When Ag on Cd's site next to Ga on Cd's site in zinc-blende CdTe (space group F-43m) is calculated with HSE06 hybrid DFT, the binding energy (Fermi level at the valence band maximum, energy cost of separating the pair) is 0.17 eV, the binding energy (Fermi level in the middle of the gap, energy cost of separating the pair) is 0.33 eV, the binding energy (Fermi level at the conduction band minimum, energy cost of separating the pair) is 0.33 eV and the binding energy (neutral pair from neutral constituents, energy cost of separating the pair) is 1.69 eV.
When a carbon dopant on an arsenic site in indium gallium arsenide InGa2As3 (space group Cc) (under growth conditions most conducive to the defect, on the 4a site at (0.36, 0.41, 0.11)) is calculated with r²SCAN+rVV10 with HSE06 band edges, the formation energy (EF = Eg/2) is 1.81 eV.
We ran HSE06 hybrid DFT on the (001) surface of Sr2YSbO6 (space group P21/c) (ending in 2 O over YSb, from the bulk band edges) and found that its CBM depth below vacuum is 0.75 eV.
When the (0001) facet of α-trimagnesium diantimonide (a half-occupied layer of Mg termination above Sb) is calculated with r²SCAN+rVV10, the mean of the two principal surface stresses (tension positive) is -1.2 N/m.
We ran r²SCAN+rVV10 on the (110) facet of magnesium gallium tin arsenide MgGa2SnAs4 (space group I-42m) (a half-occupied layer of Ga2As2 termination above MgSnAs2) and found that its shift of the outer Ga atoms toward the vacuum, relative to the slab midplane is -0.94 Å and its shift of the outer As atoms toward the vacuum, relative to the slab midplane is 0.02 Å.
When the (001) facet of lanthanum aluminum chromium sulfide La3AlCrS7 (space group P2_1) (S termination above S and La) is calculated with r2SCAN meta-GGA, the computed band gap energy at the crystal face is 0.70 eV.
We ran r²SCAN with HSE06 band edges on a magnesium antisite on the barium site in barium magnesium tantalum oxide (Ba3MgTa2O9) (space group P-3m1) (on the 1a site, fractional coordinates 0, 0, 0) and found that its 0–0 transition energy for electron capture starting from charge state +1 is 4.10 eV, its Franck-Condon shift dFC for capture of an electron by a center of charge +1 is 1.26 eV, its average phonon energy ⟨ħω⟩ for electron trapping at a defect of charge +1 is 53 meV, its S (Huang–Rhys, lower bound) for e⁻ capture at q = +1 is 23.8, its classical electron capture barrier for charge state +1 is 1.61 eV and its luminescence band maximum for radiative capture of an electron by the defect with charge +1 is 2.85 eV.
When a randomly substituted solid solution of CaIrxPt1−xO3 (x = 0.25) (space group Cmcm) is calculated with HSE06 hybrid DFT, the computed band gap is 1.95 eV.
We ran r2SCAN meta-GGA on the (001) facet of calcium rhodium phosphide CaRh2P2 (space group I4/mmm) (a half-occupied layer of Ca termination above P) and found that its surface energy σ is 1.00 J/m².
When an arsenic antisite on the indium site in calcium indium arsenide Ca3In2As4 (space group Pnnm) (Δμ at the growth limit of lowest defect ΔHf) is calculated with r²SCAN+rVV10 with HSE06 band edges (remark: further charges may be stable), the formation energy (EF = Eg/2) is 1.09 eV.
When the indium hafnium fluoride In2HfF6 (space group P-3m1) is calculated with HSE06 hybrid DFT, the computed electronic band gap of a single layer is 4.80 eV.
When the (001) facet of pre-perovskite lead(II) titanate (space group I4/m) (PbTiO3 termination above PbTiO3, from the bulk band edges) is calculated with r2SCAN meta-GGA, the E_vac − E_VBM is 5.85 eV. Measurements on PbTiO3 (P4mm) find an ionisation energy of 6.9 eV (valence band maximum relative to vacuum).